Simulation summary

r²SCAN gives nonpolar layered hexagonal GaN in which the layers are held flat and scandium substitutes for 33.3% of all cations while occupying only alternate basal layers (no external stress, supercell composition Ga32Sc16N48) (remark: not checked against measurements) an energy relative to the wurtzite phase of 228.0 meV per formula unit.
GGA-PBEsol predicts that zinc blende AlN with Y on 4.17% of the cation sites (stress-free, one quasi-random Al46Y2N48 cell) (remark: not checked against measurements) has an energy relative to the wurtzite phase of 51.9 meV per formula unit.
r²SCAN+rVV10 predicts that rock salt-type GaN:Ca,Ti (8.33% Ca, 8.33% Ti, relative to all cations) (zero pressure, one Ga40Ca4Ti4N48 SQS) (remark: this method missed its lab check) has an energy relative to the wurtzite phase of 613.2 meV per formula unit.
HSE06 on r²SCAN+rVV10 geometries gives Sc-substituted AlN in the rocksalt structure (Sc cation-site fraction 33.3%) (zero pressure, one Al32Sc16N48 SQS) (remark: the same calculation in r2SCAN+rVV10 missed its lab check) an energy relative to the wurtzite phase of 109.0 meV per formula unit.
r²SCAN+rVV10 predicts that rock salt Al0.75Sc0.25N with Be on 18.8% of the cation sites and compensating vacancies on 6.25% of the N sites (stress-free, one quasi-random Al27Sc12Be9N45 cell) (remark: this method missed its lab check) has an energy relative to the wurtzite phase of 115.9 meV per formula unit.
LDA gives Dy-substituted AlN in the layered hexagonal phase, kept flat, with Dy at 33.3% cation-site occupancy (zero pressure, one Al32Dy16N48 SQS) (remark: not checked against measurements) an energy relative to the wurtzite phase of 186.1 meV per formula unit.
HSE06 on r²SCAN+rVV10 geometries gives layered hexagonal GaN co-doped with 8.33 cat% Mg and 8.33 cat% Ti, held flat (zero pressure, one Ga40Mg4Ti4N48 SQS) (remark: not checked against measurements) an energy relative to the wurtzite phase of 356.8 meV per formula unit.
r²SCAN+rVV10 predicts that layered hexagonal GaN co-doped with 8.33 cat% Zn and 8.33 cat% Zr, held flat (zero pressure, one Ga40Zn4Zr4N48 SQS) (remark: not checked against measurements) has an energy relative to the wurtzite phase of 361.6 meV per formula unit.